Simulation summary

When Cu2Ba3Cs2Sb2S10 in No. 12 is calculated with r2SCAN+rVV10, the density of states effective mass for electrons is 4.2 m0, the Nc at 300 K is 2.2e+20 cm^-3, the E_CB2 − E_CB1 is 0.06 eV, the effective mass of a hole (m*h) is 3.5 m0, the m*_DOS,h is 5.5 m0 and the 300 K effective density of valence-band states NV is 3.3e+20 cm^-3.
When C7H5FN2S in No. 14 is calculated with r2SCAN+rVV10, the density of states effective mass for electrons is 15 m0, the Nc at 300 K is 1.5e+21 cm^-3, the E_CB2 − E_CB1 is 0.00 eV, the effective mass of a hole (m*h) is 4.6 m0, the m*_DOS,h is 4.9 m0 and the 300 K effective density of valence-band states NV is 2.8e+20 cm^-3.
We ran r²SCAN on FrBiC2O6 in No. 15 and found that its density of states effective mass for electrons is 6.7 m0, its Nc at 300 K is 4.3e+20 cm^-3, its E_CB2 − E_CB1 is 0.08 eV, its effective mass of a hole (m*h) is 11 m0, its m*_DOS,h is 11 m0 and its 300 K effective density of valence-band states NV is 8.8e+20 cm^-3.
When C14H10CdN6O6 in No. 15 is calculated with r2SCAN+rVV10, the density of states effective mass for electrons is 10 m0, the Nc at 300 K is 8.3e+20 cm^-3, the E_CB2 − E_CB1 is 0.00 eV, the effective mass of a hole (m*h) is 36 m0, the m*_DOS,h is 18 m0 and the 300 K effective density of valence-band states NV is 1.9e+21 cm^-3.
When nickel(II) niobate in No. 12 is calculated with r2SCAN+U, the density of states effective mass for electrons is 3.9 m0, the Nc at 300 K is 1.9e+20 cm^-3, the energy of the next same-spin conduction band above the lowest conduction band is 0.29 eV, the effective mass of a hole (m*h) is 2.1 m0, the m*_DOS,h is 4.3 m0 and the 300 K effective density of valence-band states NV is 2.3e+20 cm^-3.
We ran r2SCAN+U on Fe2Sr2BaO6 in No. 139 and found that its density of states effective mass for electrons is 1.1 m0, its Nc at 300 K is 2.8e+19 cm^-3, its energy of the next same-spin conduction band above the lowest conduction band is 0.63 eV, its effective mass of a hole (m*h) is 1.3 m0, its m*_DOS,h is 5.7 m0 and its 300 K effective density of valence-band states NV is 3.4e+20 cm^-3.
When Rb3CsI4 in No. 221 is calculated with r2SCAN+rVV10, the density of states effective mass for electrons is 0.35 m0, the Nc at 300 K is 5.1e+18 cm^-3, the E_CB2 − E_CB1 is 0.53 eV, the effective mass of a hole (m*h) is 2.1 m0, the m*_DOS,h is 6.1 m0 and the 300 K effective density of valence-band states NV is 3.8e+20 cm^-3.
When Sc3Na3GeO8 in No. 166 is calculated with r²SCAN, the density of states effective mass for electrons is 0.63 m0, the Nc at 300 K is 1.2e+19 cm^-3, the E_CB2 − E_CB1 is 1.39 eV, the effective mass of a hole (m*h) is 3.3 m0, the m*_DOS,h is 13 m0 and the 300 K effective density of valence-band states NV is 1.2e+21 cm^-3.
We ran r2SCAN+rVV10 on C6H3N3O9 in No. 4 and found that its density of states effective mass for electrons is 6.8 m0, its Nc at 300 K is 4.5e+20 cm^-3, its E_CB2 − E_CB1 is 0.03 eV, its effective mass of a hole (m*h) is 2.9 m0, its m*_DOS,h is 4.5 m0 and its 300 K effective density of valence-band states NV is 2.4e+20 cm^-3.
We ran r²SCAN on KGdB4H16 in No. 14 and found that its density of states effective mass for electrons is 30 m0, its Nc at 300 K is 4.2e+21 cm^-3, its energy of the next same-spin conduction band above the lowest conduction band is 0.00 eV, its energy of the opposite-spin conduction band minimum above the CBM is 0.77 eV, its effective mass of a hole (m*h) is 1.8 m0 and its m*_DOS,h is 1.2 m0.
We ran r²SCAN on Na2Mg2US6 in C2/m and found that its density of states effective mass for electrons is 34 m0, its Nc at 300 K is 4.9e+21 cm^-3, its E_CB2 − E_CB1 is 0.27 eV, its effective mass of a hole (m*h) is 1.3 m0, its m*_DOS,h is 2.0 m0 and its 300 K effective density of valence-band states NV is 7.3e+19 cm^-3.
We ran r2SCAN+rVV10 on HgTlKS2 in No. 13 and found that its density of states effective mass for electrons is 0.52 m0, its Nc at 300 K is 9.4e+18 cm^-3, its E_CB2 − E_CB1 is 0.45 eV, its effective mass of a hole (m*h) is 0.77 m0, its m*_DOS,h is 1.1 m0 and its 300 K effective density of valence-band states NV is 2.7e+19 cm^-3.
We ran r2SCAN+rVV10 on C13H18ClNO in No. 2 and found that its density of states effective mass for electrons is 8.8 m0, its Nc at 300 K is 6.5e+20 cm^-3, its E_CB2 − E_CB1 is 0.02 eV, its effective mass of a hole (m*h) is 32 m0, its m*_DOS,h is 15 m0 and its 300 K effective density of valence-band states NV is 1.5e+21 cm^-3.
When Fe2NaK3O8 in No. 164 is calculated with r2SCAN+U, the density of states effective mass for electrons is 5.6 m0, the Nc at 300 K is 3.3e+20 cm^-3, the energy of the next same-spin conduction band above the lowest conduction band is 0.02 eV, the effective mass of a hole (m*h) is 13 m0, the m*_DOS,h is 12 m0 and the 300 K effective density of valence-band states NV is 9.9e+20 cm^-3.
We ran r²SCAN on aluminium tantalate in No. 60 and found that its density of states effective mass for electrons is 2.3 m0, its Nc at 300 K is 8.7e+19 cm^-3, its E_CB2 − E_CB1 is 0.00 eV, its effective mass of a hole (m*h) is 1.8 m0, its m*_DOS,h is 3.2 m0 and its 300 K effective density of valence-band states NV is 1.4e+20 cm^-3.
When Tl2MnFeCl6 in C2/m is calculated with r2SCAN+U+rVV10, the density of states effective mass for electrons is 0.63 m0, the Nc at 300 K is 1.2e+19 cm^-3, the energy of the next same-spin conduction band above the lowest conduction band is 0.57 eV, the energy of the opposite-spin conduction band minimum above the CBM is 0.95 eV, the effective mass of a hole (m*h) is 5.5 m0 and the m*_DOS,h is 6.2 m0.